{"compound": "Ge(100)-(2×1), with one Cl on each dimer atom", "system": "etch step (*Ge)2(*GeCl)GeCl + MeOH(g) → (*Ge)2(*GeCl)Ge(OCH3) + HCl(g) (MeOH replacing Cl), 1.28 nm² cell", "method": "r2SCAN+rVV10", "remark": "this method missed its lab check on barriers; the saddle may be that of another motion", "activation energy from the adsorbed state [eV]": 0.70, "transition-state energy minus the sum of the isolated reactant energies [eV]": 0.30, "E(TS) − E(adsorbed products) [eV]": 0.13, "effective barrier (largest energy rise from an earlier to a later state along the pathway, including desorption) [eV]": 0.84}
{"compound": "amorphous-phase HfO₂", "system": "reaction Hf-O + NH3 → Hf-NH2 + H-O of one molecule with one Hf-O bond, at one 3.55 Å bond picked for a low transition state, with the attacked Hf bonded to 6 O, and the leaving O to 3 Hf at angles of 85°, 95° and 126° to the bond", "method": "rev-vdW-DF2 on r2SCAN+rVV10 geometries", "remark": "barely checked against measurements; a learned potential made the glass; other bonds change too; probably about 0.2 eV too low, to judge by coupled cluster on molecules; the search is unsure in glasses with a metal; the attacked bond doesn't fully break", "activation energy relative to the molecule's lowest-energy state next to the bond [eV]": 0.30}